Calculated properties

amorphous InGaZnO4 cooled from the melt at 270 K/ps, O atom (neighbours Ga at 1.84 Å (which has 4 O), Zn at 2.02 Å (4 O), In at 2.03 Å (4 O); 3.01 Å from the defect) at an O vacancy (charge 0; the missing O was bonded to 1 In and 2 Zn; nearest metals Zn at 1.7 Å, Zn at 1.7 Å, In at 2.5 Å, Ga at 3.6 Å and Zn at 3.6 Å), 1 eV broadening, energy scale calibrated to ZnO's measured peak by LAK with a full core hole on r2SCAN geometries (remark: such values missed their lab check; a learned potential made the glass) → E_onset (O K-edge, σ = 0.25 Mb) 530.82 eV, O K-edge absorption centroid position in the 528–548 eV window 538.61 eV, O K-edge XANES peak energy (peak 1 of 5) 531.3 eV, energy of the 2nd of 5 peaks in the O K-edge XANES 534.7 eV, E_peak (O K-edge absorption, peak 3 of 5) 539.2 eV, X-ray absorption peak energy Ep (O K edge, 4th of 5 peaks) 543.8 eV
alpha-cristobalite SiO2 (101) surface carrying 4.9 × 10¹⁴ single silanols/cm², band of the bend of SiH bonded to two N and O (the lower in wavenumber of 2 such; one mode per cell) at the reacting site after the step O-SiMe3* + SiH(NMe2)3 → O-SiH(NMe2)2* + SiMe3(NMe2) (earlier: SiMe3(NMe2) binds at O-H and loses NMe2 as HNMe2), 1.6 nm² cell by rev-vdW-DF2 (remark: not checked against measurements; the product may have lower forms) → infrared intensity per cell for polarization perpendicular to the surface 24 km/mol
4H-SiC with a nitrided SiO2 dielectric on its polar faces, O atom (bonded to 1 C at 1.43 Å and 1 Si at 1.62 Å with an angle of 135°; 2.6 Å from the defect's centre; 0.6 Å into the amorphous SiO2 from the interface at the C face (000-1) of 4H-SiC) at interstitial H (charge +1; at the interface at the C face (000-1) of 4H-SiC) in a stack by HSE06 (remark: one small model of the interface) → oxygen partial atomic charge (IAO scheme, ground state) -0.67 e
ZrSi2 [Cmcm], free-standing 0.42 nm diameter [001] nanowire, 3 atoms per repeat, as ZrSi2 by PBEsol on rescaled r2SCAN geometries (remark: this method missed its lab check on elements' work functions) → electron work function 3.95 eV
one P atom on unsupported pristine monolayer WS2 in the 1H phase, where it lands by r2SCAN+rVV10 → calculated electronic bandgap at the Gamma point (periodic sheet, 81 atoms) 0.66 eV
clean wurtzite ZnO(10-10) slab, ordered monolayer of the carboxylic acid C12H25NO2 (R-COOH → RCOO* + H*, R = 11-aminoundecyl, H* on a surface anion), 4.47 molecules per nm², 3 per cell by rev-vdW-DF2 (remark: not checked against measurements) → ΔE_rxn per molecule (vs uncoated surface + gas, negative if favourable) -2.90 eV, area-normalized reaction energy with respect to the uncoated substrate and the vapor (negative values favorable) -13.0 eV/nm²
niobium boride (Nb3B4) [Immm, no. 71] by RPBE + Boltzmann transport (remark: the same calculation in r2SCAN missed its lab check) → ρa(295 K), phonon-limited 8.29 uOhm cm, ρph along the b axis at 295 K 10.9 uOhm cm, electron-phonon resistivity at 295 K along [001] 11.8 uOhm cm, phonon-limited electrical resistivity at 295 K, averaged over directions 10.1 uOhm cm
the reaction CH2CH* + O* → CH2C* + OH* on Ir(100) by RPBE//rev-vdW-DF2 → Ea relative to separately adsorbed reactants 0.75 eV
otherwise bare Si(001)-(2×1), reaction GeCl3* → GeCl2* + Cl* (decomposition of an adsorbed fragment; the group's Cl moves to a surface Si atom that is two bonds from its site, and its Ge atom bonds to a surface Si atom that is two bonds from its site) at the two atoms of one dimer (Si-GeCl3 and Si-Cl), 2.36 nm² cell by rev-vdW-DF2//r2SCAN+rVV10 (remark: not checked against measurements; the surface rearranged as it relaxed) → ΔE_rxn, product at the best site found -1.15 eV
cubic Y2O3 [Ia-3, no. 206], Zr_Y–O_i center, charge -1, on the Y site with 6 O at 2.25 to 2.33 Å, atom: Y with 7 O at 2.25 to 2.45 Å, 2.3 Å from the defect by r2SCAN ΔSCF (remark: such values missed their lab check, which had only other elements) → yttrium 3d core-electron binding energy minus its value at the same site in the defect-free lattice -0.32 eV, Y 3d binding energy minus its site-averaged value in the defect-free lattice -0.35 eV, Y 3d initial-state CLS vs. the equivalent site in defect-free bulk -0.30 eV, final-state term of the Y 3d CLS (referenced to the equivalent site in the defect-free bulk) -0.02 eV
substitutional Si on the S site in freestanding 1T-ZrS2 monolayer by HSE06 (remark: depends on the cell's size; such values missed their lab check) → (+/0) thermodynamic transition level above the valence band edge 1.68 eV, (+/0) thermodynamic transition level below the conduction band edge 0.38 eV, charge-state transition energy E(+1/0) on the absolute vacuum scale -5.43 eV
amorphous In-Ga-Zn oxide (In:Ga:Zn = 2:3:1), 102 O atoms, defect-free, quenched sample 3 by r2SCAN (remark: not checked against measurements; a learned potential made the glass) → rms deviation of per-atom initial-state O 1s shifts from their mean 0.37 eV, most negative O 1s core-level binding-energy shift from the average (initial-state approximation) -0.82 eV, maximum ΔEB(O 1s) (initial-state, relative to the atoms' mean) 0.82 eV
rearranged form of fluorinated β-Ga2O3(010), with terminal F and bridging F, after replacing 0.7 O per nm² by 2 F each, reaction O(surface) + F2(g) → 2 F(surface) + 1/2 O2(g), 1.37 nm² cell by HSE06//r2SCAN+rVV10 (remark: not checked against measurements; a rebuilt layer, which a real surface needn't reach) → mean energy change of the reaction on going from zero to this coverage -3.92 eV
ZrO2:Ga (Pca2₁, 6.25% cation-site substitution, 1.56% of O sites vacant for charge balance), (111) film at +2% biaxial strain, one quasi-random Zr30Ga2O63 cell, uniform polarization reversal through the tetragonal structure by HSE06 on r2SCAN+rVV10 geometries (remark: not checked against measurements; the tetragonal structure is distorted; the reversed state isn't stable) → ΔE‡ to reach the t phase 11.7 meV per formula unit
monoclinic ZrO2 [P21/c], Mg on Zr's site next to N on O's site, charge +2, spin 1/2, on the O site with 3 Zr at a mean 2.09 Å, about C1 symmetry, nucleus: Zr with 6 O at 2.00 to 2.30 Å and 1 N at 2.63 Å, 2.63 Å from the atom with the most spin by PBEsol on HSE06 geometries (remark: the isotropic part is numerically unsure by about 3 MHz; the isotropic part lacks core polarization) → isotropic ⁹¹Zr HFCC 10.2 MHz
dissociation of adsorbed HCOOH into adsorbed HCOO and H on CO-precovered Ru(0001) (5.9 CO per nm²), 1.02 nm² cell by optB88-vdW//rev-vdW-DF2 (remark: not checked against measurements) → energy of reaction with all species adsorbed separately -0.93 eV
hydrogen-terminated Si0.5Ge0.5(100) (2×1 reconstruction, one hydrogen atom at each end of every dimer), band of the antisymmetric C-H stretch of CH3 bonded to C (6 modes per cell) at the reacting site after the step Si-H* + Hf(NEtMe)4 → Si-Hf(NEtMe)3* + HNEtMe, 1.2 nm² cell by rev-vdW-DF2 (remark: not checked against measurements; one random arrangement of the alloy; the product may have lower forms) → infrared intensity per cell for polarization perpendicular to the surface 31 km/mol
single-layer MoS2, one impact of a neutral 25 eV Kr atom, incident along the normal, on a line that passes 1.44 Å from S at the top and 1.89 Å from S at the top, slab at 0 K, depths below the host's highest atom, negative above it by r2SCAN molecular dynamics (remark: one trajectory, not a mean) → nearest-neighbor distance of the projectile at t = 95 fs 2.48 Å, nearest-neighbor distance of the projectile at t = 167.2 fs 2.42 Å, nearest-neighbor distance of the projectile at t = 186 fs 2.63 Å, nearest-neighbor distance of the projectile at t = 201.9 fs 3.04 Å, nearest-neighbor distance of the projectile at t = 231.7 fs 3.73 Å
AbC AcB-stacked HfSSe on SnS2, with HfSSe ordered Se-Hf-S from the bottom, sites lettered from the bottom, anions in capitals, strained to a common lattice by r2SCAN+rVV10 (remark: not checked against measurements) → vdW gap d_vdW (atomic plane to atomic plane) 3.166 Å, dipole potential step (upper vacuum relative to lower vacuum) 110.7 mV, rigid-layer shear mode frequency 14.0 cm⁻¹, interlayer breathing frequency ωLB in the rigid-layer model 30.0 cm⁻¹, bottom-to-top interlayer electron transfer Δn -2.35 ×10¹² cm⁻²
hafnium nitride (HfN) [Fm-3m, no. 225], Bi diffusion via vacancies, on N's site, paired with a vacancy of N by r2SCAN (remark: not checked against measurements; activation energies built on it missed their lab check) → migration barrier in all three dimensions 3.16 eV, maximum saddle-point energy of the dopant-moving jumps, with the lowest dopant–vacancy pair as zero 3.01 eV
molecular solid W(C5H4C(CH3)3)2Cl2, molecular crystal, space group P21, hypothetical packing copied from the Mo analogue by PBE0-D4//rev-vdW-DF2 (remark: the same calculation in rev-vdW-DF2 missed its lab check on differences between like compounds; melting and decomposition are ignored; this method overstates metal-organics' vapor pressures, on average over tenfold) → base-10 logarithm of the vapor pressure in Pa at 25 °C -5.6, base-10 logarithm of the vapor pressure in Pa at 200 °C 2.5, base-10 logarithm of the vapor pressure in Pa at 250 °C 3.8, base-10 logarithm of the vapor pressure in Pa at 300 °C 4.9, T_subl at p_sat = 1 Torr 460 K
sphalerite-type CdTe, Va_Te center, net spin 1 μB at charge +1 and 0 μB at charge 0 by r2SCAN + one-dimensional multiphonon theory with HSE06 coupling (remark: one charge is never the lowest (negative U); one vibration describes it poorly; from an extrapolated curve; such values missed their lab check badly, and real capture can be far faster) → direct multiphonon hole capture cross-section at 300 K, charge state 0 1.3e-15 cm²
threefold-coordinated Ge atom bonded to two Ge and one O, close to the Al2O3/Ge(001) interface, 0.9 Å into the Ge from interface 1, the upper (001) face of Ge against Al2O3, total charge 0, reaction: Ge-H → bare Ge + H in a nearby bond by RPBE + transition-state theory with a kT/h prefactor (remark: one path at one site in one model; the bonds that change differ from those named; not checked against measurements) → base-10 logarithm of the zero-point-corrected forward rate in s⁻¹ at 125 °C -8.7, base-10 logarithm of the zero-point-corrected forward rate in s⁻¹ at 400 °C 0.4, log10 of the reverse-reaction rate per second with zero-point vibrational energy correction, 125 °C -0.9, log10 of the reverse-reaction rate per second with zero-point vibrational energy correction, 400 °C 5.0
amorphous oxide with a metal composition of In:Ga:Zn = 1:1:2, O atom (bonded to 2 In and 2 Zn; 2.90 Å from the defect) at an O vacancy holding one H (charge +1; as H on metal; the missing O was bonded to 2 In and 2 Zn; nearest metals Zn at 1.7 Å, In at 2.2 Å, In at 2.5 Å, Zn at 2.7 Å and Ga at 3.2 Å) by HSE06 on r2SCAN geometries (remark: such values missed their lab check; a learned potential made the glass) → C_Q (e²qQ/h) of ¹⁷O 2.57 MHz